Calculated properties

Mg$_2$Cd$_2$HgS$_5$ (Cm) by OFR2 → electron effective mass 0.19 m_e
NaCl-type lanthanum monosulfide, neutral H$_{i}$, 32-atom cell, S-rich by DFT-PBEsol → formation energy -0.08 eV
NaLiBe$_2$P$_2$ (P$\bar{3}$m1), (11$\bar{2}$0)-oriented surface, 5.5 Å film by DFT-PBEsol → surface energy 0.96 J/m2
Sr$_2$AsI, (11-20) film, about 9 Å thick (on the ordered crystal's own axes) by DFT-HSE06 → computed band gap 1.71 eV